Crystal  Space group  Case  Functional  Remark  Result
Rh2PtS4  I41/amd  neutral interstitial xenon atom, 28-atom supercell  DFT-HSE06  -  near-Fermi-level density of states (DOS, window half-width ≈ 0.4 eV) 0.219 states/eV per atom
In4RhIr3  I4/mmm  -  HSEsol  -  near-Fermi-level density of states (DOS, window half-width ≈ 0.4 eV) 0.360 states/eV per atom
Al2PtIrMg4  P-6m2  -  DFT-HSE06  -  near-Fermi-level density of states (DOS, window half-width ≈ 0.4 eV) 0.396 states/eV per atom
Ti5GeSi2  Fmmm  -  DFT-PBEsol  doubtful: it relaxed to a cell whose proportions differ from the given one's by over 8%  near-Fermi-level density of states (DOS, window half-width ≈ 0.4 eV) 0.999 states/eV per atom
Al2Ti5C3 MAX phase  -  substitutional palladium on the aluminum site, 1/8 substitution  rev-vdW-DF2  -  near-Fermi-level density of states (DOS, window half-width ≈ 0.4 eV) 0.441 states/eV per atom
SnSrS2F  P4/nmm  neutral vacancy on the tin sublattice, 40-atom supercell  r²SCAN+SOC  -  near-Fermi-level density of states (DOS, window half-width ≈ 0.4 eV) 0.301 states/eV per atom
Pt5Rh3  C2  -  TM  -  near-Fermi-level density of states (DOS, window half-width ≈ 0.4 eV) 1.583 states/eV per atom
Ba2PtCuZn6  R-3m  -  DFT-HSE06  -  near-Fermi-level density of states (DOS, window half-width ≈ 0.4 eV) 0.444 states/eV per atom
FePt3Ni12  I4/mmm  neutral Ni-on-Pt antisite (site 1 of 2), 32-atom cell  DFT-r2SCAN  -  near-Fermi-level density of states (DOS, window half-width ≈ 0.4 eV) 0.986 states/eV per atom; spin polarization ratio near the Fermi energy -69.00 %; total spin magnetic moment of the cell 27.69 μ_B; highest spin magnetic moment among all atomic sites 3.254 μ_B
SnCu3  P63/mmc  substitutional molybdenum on the tin site, 1/6 substitution  DFT-HSE06  -  near-Fermi-level density of states (DOS, window half-width ≈ 0.4 eV) 0.285 states/eV per atom
Cu7Ag  P2/m  -  DFT-r2SCAN  -  near-Fermi-level density of states (DOS, window half-width ≈ 0.4 eV) 0.281 states/eV per atom
Bi3La4Te  I4/mmm  substitutional lead on the bismuth site (site 2 of 2), 16.7% Pb substitution  DFT-PBEsol  -  near-Fermi-level density of states (DOS, window half-width ≈ 0.4 eV) 0.313 states/eV per atom
MoWTa2Se8  P3m1  substitutional iodine on the selenium site (site 1 of 8), 1/24 substitution  HSE06+D3(BJ)  -  near-Fermi-level density of states (DOS, window half-width ≈ 0.4 eV) 0.273 states/eV per atom
AlInZnZr  Pmmm  neutral vacancy on the indium sublattice, 32-atom supercell  BEEF-vdW  -  near-Fermi-level density of states (DOS, window half-width ≈ 0.4 eV) 0.311 states/eV per atom
AlCo2Mo  Fm-3m  -  DFT-HSE06  -  near-Fermi-level density of states (DOS, window half-width ≈ 0.4 eV) 0.336 states/eV per atom; spin polarization ratio near the Fermi energy 91.42 %; highest spin magnetic moment among all atomic sites 1.513 μ_B
CuRh5Sc2B2  P4/mbm  substitutional lithium on the copper site, 1/4 substitution  DFT-r2SCAN  -  near-Fermi-level density of states (DOS, window half-width ≈ 0.4 eV) 0.442 states/eV per atom